According to rev-vdW-DF2, Co(CH₂CHCH₂)(CO)₃* → Co(CO)₃* + CH₂CHCH₂* on Si-terminated CoSi₂(111) with 16.1 preadsorbed Si atoms/nm² (1.49 nm² of surface per periodic cell) has a Co-C distance in the transition state (breaking bond) of 2.58 Å, a magnitude of the transition state's imaginary frequency (rigid slab) of 102 cm-1, a net Bader charge on the adsorbate in the transition state of -1.06 e and a zero-point correction to the forward barrier of -0.08 eV.